{"compound": "amorphous As36Ge31Se33", "method": "r2SCAN+rVV10", "remark": "a learned potential made the glass", "density [g/cm³]": 4.755, "Young's modulus [GPa]": 32.6, "mean coordination": 2.98, "mean bond length [Å]": 2.452, "formation energy [eV/atom]": -0.0432}
{"compound": "amorphous B70Si30 oxynitride with 25% N", "method": "r2SCAN+rVV10", "remark": "a learned potential made the glass", "density [g/cm³]": 2.152, "Young's modulus [GPa]": 57.5, "mean coordination of the cations": 3.27, "mean bond length [Å]": 1.491, "formation energy [eV/atom]": -2.17}
{"compound": "amorphous SbTeS (atomic ratio Sb:Te:S = 40:15:45)", "method": "r2SCAN+rVV10", "remark": "a learned potential made the glass", "density [g/cm³]": 4.616, "Young's modulus [GPa]": 20.6, "mean coordination": 2.52, "mean bond length [Å]": 2.601, "formation energy [eV/atom]": -0.159}
{"compound": "amorphous Ca–Al–Si–O–N (15.8 at.% Ca, 15 at.% Al, 13.2 at.% Si, 38.6 at.% O and 17.4 at.% N)", "method": "r2SCAN+rVV10", "remark": "a learned potential made the glass", "density [g/cm³]": 2.944, "Young's modulus [GPa]": 115, "mean coordination of the cations": 4.77, "mean bond length [Å]": 2.058, "formation energy [eV/atom]": -2.62}
{"compound": "amorphous Al80Si12Y8 oxynitride with 39% N", "method": "r2SCAN+rVV10", "remark": "a learned potential made the glass", "density [g/cm³]": 3.272, "Young's modulus [GPa]": 171, "mean coordination of the cations": 4.36, "mean bond length [Å]": 1.883, "formation energy [eV/atom]": -2.45}
{"compound": "amorphous Ta58Zr42 oxide", "method": "r2SCAN+rVV10", "remark": "a learned potential made the glass", "density [g/cm³]": 6.959, "Young's modulus [GPa]": 111, "mean coordination of the cations": 6.04, "mean bond length [Å]": 2.038, "formation energy [eV/atom]": -3.26}
{"compound": "amorphous CoMoB (atomic ratio Co:Mo:B = 81:9:10)", "method": "DFT (r2SCAN)", "remark": "a learned potential made the glass", "density [g/cm³]": 8.845, "mean coordination": 12.4, "mean bond length [Å]": 2.491, "formation energy [eV/atom]": 0.120}
{"compound": "amorphous Al–Ca–Si–O (22.3 at.% Al, 10.5 at.% Ca, 7.7 at.% Si and 59.4 at.% O)", "method": "r2SCAN+rVV10", "remark": "a learned potential made the glass", "density [g/cm³]": 2.897, "Young's modulus [GPa]": 96.5, "mean coordination of the cations": 4.73, "mean bond length [Å]": 1.961, "formation energy [eV/atom]": -3.23}
{"compound": "amorphous GeSbSeS (atomic ratio Ge:Sb:Se:S = 12:21:13:54)", "method": "r2SCAN+rVV10", "remark": "a learned potential made the glass", "density [g/cm³]": 3.705, "Young's modulus [GPa]": 19.2, "mean coordination": 2.54, "mean bond length [Å]": 2.394, "formation energy [eV/atom]": -0.194}
{"compound": "amorphous GePSe (atomic ratio Ge:P:Se = 23:9:68)", "method": "r2SCAN+rVV10", "remark": "a learned potential made the glass", "density [g/cm³]": 4.038, "Young's modulus [GPa]": 14.9, "mean coordination": 2.55, "mean bond length [Å]": 2.360, "formation energy [eV/atom]": -0.135}
{"compound": "amorphous Sn–Si–In–O (22 at.% Sn, 8.5 at.% Si, 3.4 at.% In and 66.1 at.% O)", "method": "r2SCAN+rVV10", "remark": "a learned potential made the glass", "density [g/cm³]": 5.572, "Young's modulus [GPa]": 108, "mean coordination of the cations": 5.34, "mean bond length [Å]": 1.991, "formation energy [eV/atom]": -2.01}
{"compound": "amorphous CoYB (atomic ratio Co:Y:B = 66:7:27)", "method": "DFT (r2SCAN)", "remark": "a learned potential made the glass", "density [g/cm³]": 7.577, "mean coordination": 11.7, "mean bond length [Å]": 2.428, "formation energy [eV/atom]": -0.0570}
{"compound": "amorphous Zr–Sr–O (29.1 at.% Zr, 6.4 at.% Sr and 64.5 at.% O)", "method": "r2SCAN+rVV10", "remark": "a learned potential made the glass", "density [g/cm³]": 5.246, "Young's modulus [GPa]": 112, "mean coordination of the cations": 6.50, "mean bond length [Å]": 2.224, "formation energy [eV/atom]": -3.62}
{"compound": "amorphous Si–Ge–O (26.7 at.% Si, 6.7 at.% Ge and 66.7 at.% O)", "method": "r2SCAN+rVV10", "remark": "a learned potential made the glass", "density [g/cm³]": 2.540, "Young's modulus [GPa]": 60.6, "mean coordination of the cations": 4.00, "mean bond length [Å]": 1.647, "formation energy [eV/atom]": -2.71}
{"compound": "amorphous Ni₆₆B₂₆P₈", "method": "DFT (r2SCAN)", "remark": "a learned potential made the glass", "density [g/cm³]": 7.720, "mean coordination": 11.4, "mean bond length [Å]": 2.342, "formation energy [eV/atom]": -0.231}
{"compound": "amorphous Zn–Sn–Ge–In–O (23.8 at.% Zn, 10.4 at.% Sn, 4.6 at.% Ge, 2.9 at.% In and 58.2 at.% O)", "method": "r2SCAN+rVV10", "remark": "a learned potential made the glass", "density [g/cm³]": 5.946, "Young's modulus [GPa]": 106, "mean coordination of the cations": 4.87, "mean bond length [Å]": 2.014, "formation energy [eV/atom]": -1.68}
{"compound": "amorphous Fe57Ni27Ta16", "method": "DFT (r2SCAN)", "remark": "a learned potential made the glass", "density [g/cm³]": 10.15, "mean coordination": 12.7, "mean bond length [Å]": 2.625, "formation energy [eV/atom]": 0.0554}
{"compound": "amorphous Co80B12Hf8", "method": "DFT (r2SCAN)", "remark": "a learned potential made the glass", "density [g/cm³]": 9.468, "mean coordination": 12.1, "mean bond length [Å]": 2.489, "formation energy [eV/atom]": 0.00151}
{"compound": "amorphous Hf–La–O–N (29.2 at.% Hf, 6.4 at.% La, 57.3 at.% O and 7.1 at.% N)", "method": "r2SCAN+rVV10", "remark": "a learned potential made the glass", "density [g/cm³]": 8.874, "Young's modulus [GPa]": 136, "mean coordination of the cations": 6.34, "mean bond length [Å]": 2.191, "formation energy [eV/atom]": -3.50}
{"compound": "amorphous Zn–Ga–Si–Sn–O (27.9 at.% Zn, 6.1 at.% Ga, 6.1 at.% Si, 3.5 at.% Sn and 56.3 at.% O)", "method": "r2SCAN+rVV10", "remark": "a learned potential made the glass", "density [g/cm³]": 5.157, "Young's modulus [GPa]": 99.5, "mean coordination of the cations": 4.42, "mean bond length [Å]": 1.939, "formation energy [eV/atom]": -1.92}
{"compound": "amorphous Te₆₃Si₂₈Sb₉", "method": "r2SCAN+rVV10", "remark": "a learned potential made the glass", "density [g/cm³]": 4.631, "Young's modulus [GPa]": 17.9, "mean coordination": 2.69, "mean bond length [Å]": 2.598, "formation energy [eV/atom]": 0.0149}
{"compound": "amorphous FeHfSiB (atomic ratio Fe:Hf:Si:B = 67:6:20:7)", "method": "DFT (r2SCAN)", "remark": "a learned potential made the glass", "density [g/cm³]": 7.588, "mean coordination": 12.1, "mean bond length [Å]": 2.564, "formation energy [eV/atom]": -0.106}
{"compound": "amorphous SiTeSe (atomic ratio Si:Te:Se = 27:37:36)", "method": "r2SCAN+rVV10", "remark": "a learned potential made the glass", "density [g/cm³]": 4.010, "Young's modulus [GPa]": 13.2, "mean coordination": 2.57, "mean bond length [Å]": 2.436, "formation energy [eV/atom]": -0.185}
{"compound": "amorphous CoTaP (atomic ratio Co:Ta:P = 71:17:12)", "method": "DFT (r2SCAN)", "remark": "a learned potential made the glass", "density [g/cm³]": 10.65, "mean coordination": 12.4, "mean bond length [Å]": 2.569, "formation energy [eV/atom]": -0.101}